Compound  Case  Theory  Remark  (+1/0) charge transition level above the VBM of 4H-SiC [eV]
C dangling bond (backed by three C, a C on a Si site of the top layer) with added O near the interface of SiO2 on the polar faces of 4H-SiC (model 4)  d = 1.1 Å into 4H-SiC, interface 1: SiO2/Si-face 4H-SiC(0001)  r2SCAN meta-GGA  one site in one model; a lower structure may be missing; the passivant also bonds to other atoms; the defect moves or rebonds away from this site; the same calculation in HSE06 missed its lab check  0.53